DFT results

HSE06 + transition-state theory with r²SCAN prefactors predicts that O-vacancy defect in an a-In-Zn-O film composition of In:Zn = 5:1 (atomic) (174-atom supercell, sample 4) (remark: a learned potential made the glass; not checked against measurements; corrected for the glass's own relaxation) has an activation energy of the defect's diffusivity at charge +2, 100 to 400 °C of 1.17 eV and an Arrhenius pre-exponential of the diffusivity as log10(D0 in cm²/s), q = +2, T = 100–400 °C of -2.3.
PBE0-D3(BJ)//ωB97X-D3(BJ) gives the reaction Mo(CO)5(N2)(g) + e⁻ → Mo(CO)5(g) + N2⁺(g) + 2e⁻ (remark: not checked against measurements) a thermochemical threshold at 0 K of 16.60 eV.